First-principles data

At the r2SCAN meta-GGA level, tetragonal Li6S2Se (I4/mmm, no. 139) shows a static dielectric constant of 7.
At the DFT (PBEsol) level, CaNiSn (P4/nmm) (on the lattice of CaNiGe) shows a lowest optical phonon at the zone centre (negative if imaginary) of 62.33 cm⁻¹.
At the PET-OMat-S (machine-learned potential) level, rhombohedral NaGeCl3 (R3c, no. 161) shows a bulk modulus of 3 GPa.
According to SevenNet-l3i5 (machine-learned potential), ScCoRhSi2 (I-4m2) (remark: without LO-TO splitting) has a highest zone-center phonon frequency of 476 cm-1.